Formula  System  Theory  Formation energy for E_F in the middle of the band gap [eV]
monoclinic bismuth titanate  Va_Bi defect, 2a site at x = 0.45, y = 0.25, z = 0.74, growth conditions giving the lowest defect formation energy  r2SCAN with HSE06 band edges  0.68